Simulation summary

## Ta7VC8 (P-1), N substituting for C (site 4 of 4), 1 in 16
PET-MAD-S 1.6 (machine-learned potential) results
substitution energy: -1.1 eV

## hexagonal MoVS3Te (P-6m2), tungsten atom occupying a molybdenum lattice site (next to 6 S), site fraction 1/6
HSE06+D3(BJ) results
remark: doubtful: it includes the strain energy of another functional's geometry
substitution energy: 0.1 eV

## monoclinic Cd3Zn4O7 (Cm), manganese atom occupying a zinc lattice site (site 3 of 4), site fraction 1/12
BEEF-vdW results
remark: doubtful: it includes the strain energy of another functional's geometry
substitution energy: -0.2 eV

## monoclinic CdHg2S2Se (C2), chlorine atom occupying a selenium lattice site, site fraction 1/4
r²SCAN+D3(BJ) results
substitution energy: 0.3 eV

## tetragonal RuRhCoAl3 (P4mm), germanium atom occupying an aluminum lattice site (next to 4 Rh and 4 Ru), site fraction 1/12
PET-MAD-S 1.6 (machine-learned potential) results
substitution energy: 1.1 eV

## monoclinic Ca2FeN2 (C2/m), sulfur atom occupying a nitrogen lattice site (next to 2 Fe), site fraction 1/12
MACE-MPA-0 (machine-learned potential) results
remark: not the ground state
substitution energy: -0.3 eV

## M'-type YTaO4, molybdenum atom occupying a tantalum lattice site, site fraction 1/4
DFT (PBEsol) results
substitution energy: 3.8 eV

## monoclinic Tl2ZrBr6 (C2/m), lead atom occupying a thallium lattice site, site fraction 1/8
DFT (PBEsol) results
substitution energy: 1.3 eV

## K2NiF4-type Ca2SiO4, tungsten atom occupying a calcium lattice site, site fraction 1/10
DFT (r2SCAN) results
remark: doubtful: the run may have ended in a false, metastable or unconverged electronic or spin state
substitution energy: 9.6 eV

## rhombohedral VMoMnFeAl (R3m), gallium atom occupying an aluminum lattice site, site fraction 1/7
DFT (r2SCAN) results
substitution energy: 0.4 eV

## rhombohedral CaCdC2O6 (R-3), silver atom occupying a calcium lattice site, site fraction 1/4
MACE-MPA-0 (machine-learned potential) results
substitution energy: 7.1 eV

## trigonal Au6GeBi2 (P-3), manganese atom occupying a bismuth lattice site, site fraction 1/6
hybrid DFT (HSE06) results
substitution energy: -0.5 eV

## Sc2GaAl3N6 (P4mm), Pb substituting for Al (site 3 of 3), 1 in 12
hybrid DFT (HSE06) results
substitution energy: 7.2 eV

## rhombohedral Co2MoSi3 (R3m), antimony atom occupying a silicon lattice site (site 1 of 3), site fraction 1/12
DFT (r2SCAN) results
substitution energy: 1.9 eV

## tetragonal Ca2PtAu (P4/mmm), copper atom occupying a gold lattice site, site fraction 1/8
hybrid DFT (HSE06) results
substitution energy: 1.3 eV

## Ga4Al3AsSb6 (Cm), Si substituting for Ga (site 3 of 4), 1 in 12
optB88-vdW results
remark: doubtful: it includes the strain energy of another functional's geometry
substitution energy: 1.1 eV